Computed values

According to HSE06, N on the O site (site 2 of 9) in US2O9 (P-1) (dopant: N, 2.78%) has a calculated E_LUMO − E_HOMO of 2.845 eV, a M_tot per cell of 1 μ_B and a maximum local spin moment of 0.575 μ_B.